When the reaction Ir(EtCp)(cod)* → Ir(cod)* + (EtCp)* on Ir(211) (cod: 1,5-cyclooctadiene) is calculated with harmonic transition-state theory on RPBE//rev-vdW-DF2 (remark: an adsorbate's ring lies on the surface, and has nearly left its metal), the decadic logarithm of the forward rate coefficient in s⁻¹ at 200 °C is 12.1, the decadic logarithm of the forward rate coefficient in s⁻¹ at 300 °C is 12.4 and the decadic logarithm of the forward rate coefficient in s⁻¹ at 400 °C is 12.7.